First-principles data

DFT-HSE06 predicts that Ge on C's site next to O on C's site in C (Fd-3m) (charge -1, spin 1/2, about C1 symmetry, nucleus: C with 4 C at 1.52 to 1.55 Å, 2.29 Å from the atom with the most spin) has an isotropic ¹³C hyperfine coupling a of 57.4 MHz, an axial ¹³C hyperfine coupling b (A∥ = a + 2b) of 4.99 MHz, a net spin on the atom (in its Voronoi cell) of 0.046 electrons, a net s spin on the atom (in its PAW sphere) of 0.008 electrons and a net p spin on the atom (in its PAW sphere) of 0.023 electrons. DD-PBE0 on HSE06 geometries gives the aluminum-germanium pair (Al_Si–Ge_Si) in 4H-silicon carbide (4H polytype, charge 0, spin 1/2, on the hexagonal site of Si and the hexagonal site of Si, about C1 symmetry, nucleus: C with 2 Si at 1.84 to 1.85 Å, 1 Ge at 1.95 Å and 1 Al at 1.99 Å, 3.17 Å from the atom with the most spin) (remark: probably depends on the cell's size) an isotropic ¹³C hyperfine coupling a of 11.5 MHz, an axial ¹³C hyperfine coupling b (A∥ = a + 2b) of 14.1 MHz and a net spin on the atom (in its Voronoi cell) of 0.136 electrons.